Calculated properties

With transition-state theory on HSE06-D3(BJ)//r2SCAN+rVV10, we obtain for the reaction O-[C3H9Si]* + Si(NCO)4 → O-Si(NCO)3* + [C3H9Si]NCO at a full inhibitor layer of (dimethylamino)trimethylsilane (bound by SiMe3(NMe2) + H* → SiC3H9* + C2H7N; 0.7 per nm²) on methylated amorphous SiO2 with 2.8 Si-CH3/nm² and 1.4 OH/nm² (model of SiOCH) (1.45 nm² supercell, gas pressure 10 Pa) (remark: not checked against measurements; one patch of a glass that a learned potential made; the slab may have a lower form; with estimated vibrations) a log10 of the net rate per site in s⁻¹, ignoring competing reactions (150 °C) of -23.2, a log10 of the net rate per site in s⁻¹, ignoring competing reactions (250 °C) of -19.3 and a log10 of the net rate per site in s⁻¹, ignoring competing reactions (350 °C) of -16.7.

With transition-state theory on r2SCAN+rVV10, we obtain for (cyclopentadienyl)tris(dimethylamido)hafnium adsorbed on a full inhibitor layer of butyltrihydroxysilane (bound by Si(nBu)(OH)3 → SiC4H11O3* + ½ H2; 5.1 per nm²) on pristine Ru(0001) (1.57 nm² supercell, gas pressure 10 Pa) (remark: not checked against measurements; with estimated vibrations) a log10 of the equilibrium fractional coverage by the intact molecule, ignoring reactions (250 °C) of -9.3.

Calculations on tetrakis(dimethylamido)hafnium adsorbed on a full inhibitor layer of CF3C2H4SH (bound by CF3C2H4SH + OH* → C3H4SF3* + H2O; 3.3 per nm²) on amorphous HfO2 film surface with an areal OH density of 6.7/nm² (1.19 nm² supercell, gas pressure 10 Pa) with transition-state theory on HSE06-D3(BJ)//r2SCAN+rVV10 (remark: not checked against measurements; one patch of a glass that a learned potential made; with estimated vibrations) yield a log10 of the equilibrium fractional coverage by the intact molecule, ignoring reactions (250 °C) of -8.3.

With transition-state theory on r2SCAN+rVV10, we obtain for the reaction MoO2Cl2 → MoOCl2* + O* on W(110) with a (2×1) array of threefold-coordinated O adatoms at a coverage of 0.5 ML (1.13 nm² supercell, gas pressure 10 Pa) (remark: this method missed its lab check on sticking probabilities; a bond of the adsorbed molecule is much longer than in the gas; a higher saddle may lie on the way; a structure isn't fully relaxed; the path was followed in a higher electronic state; with estimated vibrations) a log10 of the prefactor of the reaction from the adsorbed state in s⁻¹ (250 °C) of 13.2 and a log10 of the rate constant of the reaction from the adsorbed state in s⁻¹ (250 °C) of 10.7.

With transition-state theory on rev-vdW-DF2//r2SCAN+rVV10, we obtain for H2 adsorbed on a full inhibitor layer of pivalic acid (bound by tBuCOOH → C5H9O* + O* + ½ H2; 2.6 per nm²) on pristine Mo(110) (A = 1.54 nm² per cell) (remark: r2SCAN+rVV10 missed its lab check on layers' densities and losses) a log10 of the rate constant of molecular desorption in s⁻¹ (450 °C) of 13.1.

Calculations on the reaction O-H* + Ru(cymene)(chd) → O-Ru(chd)(cymene·H)* (Ru(cymene)(chd) = (1,3-cyclohexadiene)(p-cymene)ruthenium) on O-covered TiN(111) (1 ML O in the sites the next N layer would occupy), 1/3 of the O carrying H (0.93 nm² supercell, gas pressure 10 Pa) with transition-state theory on optB88-vdW//r2SCAN+rVV10 (remark: r2SCAN+rVV10 missed its lab check on sticking probabilities; crowded by its periodic images; from a constrained structure, not a true saddle; with estimated vibrations) yield a log10 of the rate constant of the reaction from the adsorbed state in s⁻¹ (250 °C) of 2.9.

Calculations on the reaction MoO2Cl2 → MoO2Cl* + Cl* at a full inhibitor layer of butanethiol (bound by BuSH → C4H9S* + ½ H2; 7.0 per nm²) on pristine Rh(111) (A = 0.99 nm² per cell) with r2SCAN+rVV10 (remark: an inhibitor lifts off the surface, over an unknown barrier; an unconfirmed saddle; includes a rearrangement of the surface; r2SCAN+rVV10's magnetism here may be an artefact; the inhibitors move aside, over an unknown barrier) yield a reacting Mo-Cl distance at the transition state of 2.96 Å and a reacting Cl-Rh distance at the transition state of 5.91 Å.

With rev-vdW-DF2//r2SCAN+rVV10, we obtain for the reaction O-[C6H11]* + Ru(EtCp)2 → O-Ru(EtCp)* + [C6H11]EtCp (Ru(EtCp)2 = bis(ethylcyclopentadienyl)ruthenium) at a full inhibitor layer of 3-hexyne (bound by hexyne + H* → C6H11*; 2.7 per nm²), less one molecule per cell, on amorphous MoO3 with 4.1 × 10¹⁴ OH/cm² (model of Mo native oxide) (A = 1.46 nm² per cell) (remark: not checked against measurements; one patch of a glass that a learned potential made) a transition-state energy (relative to the separated reactants) of 2.85 eV, an activation barrier (from the adsorbed state) of 3.58 eV, a reaction energy (from the separated reactants to the adsorbed products) of 1.45 eV and a reaction energy (from the separated reactants to the separated products) of 0.81 eV.